Calculated properties

crystal	symmetry	system	method	lattice constant a [Å]	lattice constant b [Å]	lattice constant c [Å]	density [g/cm³]	mean distance to the nearest neighbour [Å]	shortest distance from W to its first shell of neighbours [Å]
ordered W0.5Mo0.5N	Pmm2	uniaxial [001] strain of -3.6%	PBEsol	2.867	2.882	4.761	12.99	2.153	2.130